Calculated properties

When gaseous SnH2(OMe)⁻ (singlet, anion of: dihydrido(methoxo)tin) is calculated with ωB97X-D3(BJ), the center-to-ligand Sn-H separation is 1.808 Å, the Sn–O distance is 2.071 Å, the ∠H–Sn–H is 91 deg and the H–Sn–O angle is 94 deg.

When polar orthorhombic (Pca21) ZrO2 with Ni on 6.25% of the cation sites and compensating vacancies on 3.12% of the O sites (stress-free, one quasi-random Zr30Ni2O62 cell, lowest unconstrained path found for polarization reversal in 32 formula units) is calculated with DFT (LDA) (remark: not checked against measurements), the ferroelectric switching barrier is 12.9 meV per formula unit.

We ran r²SCAN-D4/SMD//B3LYP-D4 on the aqueous oxidation of the Ge-Ge bond of Ge(GeH3)(SiH3)(OH)-GeH3 (a cluster model of SiGe) by HO2⁻ (3 further explicit waters, etchant at 1 mol/L, one-step oxidation) (remark: this method missed its lab check) and found that its ΔG_RC relative to isolated reactants (T = 25 °C) is 7.8 kJ mol⁻¹, its Gibbs energy of the transition state relative to the separated reactants (2 Ge-O bonds form, Ge-Ge breaks, O-O breaks and H transfer, 25 °C) is 38.6 kJ/mol and its Gibbs free energy change from the separated reactants to the product complex at 25 °C is -346.6 kJ mol⁻¹.

When R3m-structured InGaZnO4 with 7.7×10²⁰ Al atoms per cubic centimeter in place of 6.25% of its Zn atoms (crystal with Ga and Zn in separate layers, periodic array of neutral dopants, at the undoped r2SCAN lattice, no spin-orbit coupling) is calculated with LAK on r²SCAN geometries (remark: the same calculation in HSE06 missed its lab check), the calculated ΔE_g on doping (host-like band edges) is 0.038 eV.

We ran HSE06//r²SCAN+rVV10 on the reaction HF(g) → HF(surface, split or whole) on HF-covered GaN(10-10) (4.1 HF/nm², initially bare) (0.99 nm² cell) (remark: not checked against measurements) and found that its average reaction energy from zero to this coverage is -2.73 eV and its average ΔE of reaction over the coverage range from 3.0 per nm² to the present coverage is -2.85 eV.

We ran r²SCAN + T-matrix and Boltzmann transport on a vanadium-on-aluminum substitution in α-Al2O3 in R-3c (charge -1, 3 unpaired electrons, no free-carrier scattering, 1e20 defects/cm³) (remark: this method missed its lab check on dopants that give free carriers; leaves out scattering by the defect's spin or reorientation) and found that its mode-averaged phonon scattering rate at 2 THz due solely to defect-induced mass disorder is 0.060 ns⁻¹, its mode-averaged phonon scattering rate at 3 THz due solely to defect-induced mass disorder is 0.37 ns⁻¹, its mode-averaged phonon scattering rate at 4 THz due solely to defect-induced mass disorder is 1.5 ns⁻¹, its mode-averaged phonon scattering rate at 6 THz due solely to defect-induced mass disorder is 22 ns⁻¹, its mode-averaged phonon scattering rate at 8 THz due solely to defect-induced mass disorder is 60 ns⁻¹ and its mode-averaged phonon scattering rate at 12 THz due solely to defect-induced mass disorder is 30 ns⁻¹.

When Rh(111) under a methylated silica monolayer that faces it with 2 metal-bound oxygens and 2 hydroxyl groups per Si8O12 cell (a model of a low-k dielectric) is calculated with r²SCAN+rVV10 (remark: an idealized interface), the minimum Rh–H interatomic distance is 2.57 Å, the minimum Rh–O interatomic distance is 2.06 Å, the minimum Rh–Si interatomic distance is 3.45 Å, the work function including the monolayer's own dipole is 3.93 eV and the Bader charge of the monolayer per cell is -1.24 e.

When adsorbed CO2 on the Si0.5Ge0.5(100)-2×1 surface with singly Cl-terminated dimers (one Cl per dimer atom) (coverage 0.82 per nm², intact) is calculated with r²SCAN+rVV10 (remark: one random arrangement of the alloy), the minimum non-bonding separation of adsorbate O from surface Cl is 3.28 Å and the largest C-O bond length change upon adsorption is 0.001 Å.

When a Hf atom (bonded to 8 O at 2.06 to 2.30 Å; 5.6 Å into the amorphous HfO2 from the interface) in a stack of a-HfO2-coated MoS2 monolayer is calculated with HSE06 on HSE06+D3(BJ) geometries (remark: one small model of the interface), the net charge on Hf from ground-state IAO population analysis is 1.53 e.

We ran DFT (r2SCAN) on a Ga atom (bonded to 4 O; 3.75 Å from the defect) at interstitial H (charge +1; as a hydroxyl; nearest metals Ga at 2.4 Å, Zn at 2.4 Å, Ga at 2.6 Å, In at 2.9 Å and Ga at 3.1 Å) in a-InGaZnO (In:Ga:Zn = 1:3:6) (remark: not checked against measurements; a learned potential made the glass; without the cell's charged background, about 0.2 eV higher per unit of positive charge; with the core hole its sign may differ) and found that its initial-state contribution to the Ga 1s binding energy shift from the average over Ga atoms in the defect-free film is 0.45 eV and its initial-state Ga 1s core-level binding energy shift relative to the same atom in the defect-free structure is 0.08 eV.

When AlMe3 adsorbed on α-quartz SiO2(0001) with 9.7 F per nm² (coverage 0.70 per nm², intact) is calculated with RPBE-D3//r²SCAN+rVV10 (remark: not checked against measurements; counts from the monomer, though the vapour can be largely dimers; at best metastable, as a reacted form is lower in r2SCAN+rVV10), the adsorbate binding energy E_b (more negative = stronger binding) is -0.33 eV.

When Ti substituting for Al at the Σ3 (111)[1-10] symmetric tilt grain boundary in CsCl-type NiAl (3.52 solute atoms per nm²) is calculated with LAK + Landauer transport (remark: the same calculation in r2SCAN missed its lab check on pure metals' clean boundaries; may not be converged), the additional specific resistance due to the solute is 0.215 fΩ m², the Sharvin-corrected specific resistance is 0.932 fΩ m², the mean probability of electron backscattering at the interface is 50.2 % and the areal Landauer conductance is 0.5378 ×10¹⁵ S/m².